{"formula": "rhombohedral Ag1 B1 Ba2 Pd6", "sg": "R-3m", "xc": "DFT-r2SCAN", "elastic constant (C11) [GPa]": 123, "elastic constant (C12) [GPa]": 61.1, "elastic constant (C13) [GPa]": 64.1, "elastic constant (C33) [GPa]": 116, "elastic constant (C44) [GPa]": 32.1, "elastic constant (C14) [GPa]": -10.4}
{"formula": "MnRh4Zn2Ge", "sg": "P4/mmm", "xc": "DFT-r2SCAN", "elastic constant (C11) [GPa]": 327, "elastic constant (C12) [GPa]": 113, "elastic constant (C13) [GPa]": 156, "elastic constant (C33) [GPa]": 275, "elastic constant (C44) [GPa]": 104, "elastic constant (C66) [GPa]": 66.1}
{"formula": "MgPtAl2", "sg": "Cmcm", "xc": "DFT-r2SCAN", "elastic constant (C44) [GPa]": 36.1, "elastic constant (C55) [GPa]": 72.7, "elastic constant (C66) [GPa]": 52.0}
{"formula": "ZnCoF6", "sg": "R-3", "xc": "r2SCAN+U", "elastic constant (C11) [GPa]": 76.8, "elastic constant (C12) [GPa]": 2.5, "elastic constant (C13) [GPa]": 39.3, "elastic constant (C33) [GPa]": 115, "elastic constant (C44) [GPa]": 51.5, "elastic constant (C14) [GPa]": -21.0}
{"formula": "MnFe2SnC", "sg": "C2/m", "xc": "DFT-r2SCAN", "elastic constant (C44) [GPa]": 62.6, "elastic constant (C55) [GPa]": 69.6, "elastic constant (C66) [GPa]": 88.6, "elastic constant (C15) [GPa]": 8.6, "elastic constant (C25) [GPa]": 7.1, "elastic constant (C35) [GPa]": 5.4}
{"formula": "rhombohedral Al3 Pt1 Ta2", "sg": "R-3m", "xc": "DFT-r2SCAN", "elastic constant (C11) [GPa]": 342, "elastic constant (C12) [GPa]": 97.3, "elastic constant (C13) [GPa]": 118, "elastic constant (C33) [GPa]": 407, "elastic constant (C44) [GPa]": 129, "elastic constant (C14) [GPa]": -1.4}
{"formula": "cubic Ag1 B1 Pd3", "sg": "Pm-3m", "xc": "DFT-r2SCAN", "elastic constant (C11) [GPa]": 292, "elastic constant (C12) [GPa]": 97.4, "elastic constant (C44) [GPa]": 39.4}
{"formula": "CaLa4Ga5", "sg": "P4/mmm", "xc": "DFT-r2SCAN", "elastic constant (C11) [GPa]": 72.7, "elastic constant (C12) [GPa]": 36.4, "elastic constant (C13) [GPa]": 45.9, "elastic constant (C33) [GPa]": 68.9, "elastic constant (C44) [GPa]": 38.6, "elastic constant (C66) [GPa]": 45.9}
{"formula": "hexagonal Al2 Mn1 Zr6", "sg": "P-62m", "xc": "DFT-r2SCAN", "elastic constant (C11) [GPa]": 165, "elastic constant (C12) [GPa]": 56.5, "elastic constant (C13) [GPa]": 64.3, "elastic constant (C33) [GPa]": 109, "elastic constant (C44) [GPa]": 49.3}
{"formula": "Nb2PtZn", "sg": "Pmmm", "xc": "DFT-r2SCAN", "elastic constant (C11) [GPa]": 369, "elastic constant (C12) [GPa]": 140, "elastic constant (C13) [GPa]": 93.8, "elastic constant (C22) [GPa]": 292, "elastic constant (C23) [GPa]": 176, "elastic constant (C33) [GPa]": 291}
{"formula": "monoclinic Ca3 N2 Si2", "sg": "P21/m", "xc": "DFT-r2SCAN", "elastic constant (C11) [GPa]": 130, "elastic constant (C12) [GPa]": 27.8, "elastic constant (C13) [GPa]": 42.6, "elastic constant (C22) [GPa]": 138, "elastic constant (C23) [GPa]": 29.4, "elastic constant (C33) [GPa]": 144}
{"formula": "cubic zinc monoxide", "sg": "F-43m", "xc": "DFT-r2SCAN", "elastic constant (C11) [GPa]": 176, "elastic constant (C12) [GPa]": 137, "elastic constant (C44) [GPa]": 67.0}
{"formula": "Sc2Zn3", "sg": "Cmcm", "xc": "DFT-r2SCAN", "elastic constant (C44) [GPa]": 68.7, "elastic constant (C55) [GPa]": 61.5, "elastic constant (C66) [GPa]": 36.7}
{"formula": "trigonal Ca1 Ga2 Ge2", "sg": "P-3m1", "xc": "DFT-r2SCAN", "elastic constant (C11) [GPa]": 113, "elastic constant (C12) [GPa]": 44.6, "elastic constant (C13) [GPa]": 31.1, "elastic constant (C33) [GPa]": 87.0, "elastic constant (C44) [GPa]": 3.5, "elastic constant (C14) [GPa]": -4.0}
{"formula": "monoclinic As1 Sc6 Se3 Si2", "sg": "C2/m", "xc": "DFT-r2SCAN", "elastic constant (C46) [GPa]": -8.2}
{"formula": "tetragonal Al1 Ga4 La2 Pd3", "sg": "P-4m2", "xc": "DFT-r2SCAN", "elastic constant (C11) [GPa]": 143, "elastic constant (C12) [GPa]": 64.6, "elastic constant (C13) [GPa]": 91.1, "elastic constant (C33) [GPa]": 136, "elastic constant (C44) [GPa]": 36.0, "elastic constant (C66) [GPa]": 15.7}